monoclinic As1 La1 P1 (010) surface (P21/c, no. 14), t_film = 13.4 Å by r2SCAN+SOC (remark: doubtful: it includes the strain energy of another functional's geometry) => surface formation energy 0.8 J/m²
trigonal C2 Ga2 Ta1 Ti3 (11-20) surface (P3m1, no. 156), t_film = 6.1 Å by PBEsol => DOS near E_F (about ±0.2 eV) 0.661 states/eV per atom
orthorhombic Au1 La5 Ru2 (Fmmm, no. 69), neutral Au-site vacancy (V_Au), 32-atom host supercell by r2SCAN+SOC => DOS near E_F (about ±0.4 eV) 0.882 states/eV per atom
Ca2RhIn3 (R-3m), Ti substituting for Ca, 1 in 8 by PBEsol (remark: doubtful) => cell spin magnetic moment 1.138 Bohr magnetons
UPt (R-3m), (11-20) surface, 4.3 Å film by PBEsol => mean NN distance 2.745 Å, separation of the film's two opposite outermost atomic planes 2.772 Å, shortest interatomic distance 2.642 Å
Lu2AuCu (Pmc21) by HSE06 => calculated band gap 0.0 eV
ZrPd2Si2 (Cmc21), (010) surface, 5.6 Å film by PBEsol => DOS near E_F (about ±0.2 eV) 0.557 states/eV per atom
tetragonal Ca1 Ga4 Ti2 (I4/mmm, no. 139) by HSE06 => DOS near E_F (about ±0.2 eV) 0.622 states/eV per atom